Ba1 Pt2 S3 (P4_12_12)
functional: PBE
average electron effective mass: 0.99 m_e

B1 F10 P1 Sr1 (P-62m)
functional: PBEsol
average electron effective mass: 0.69 m_e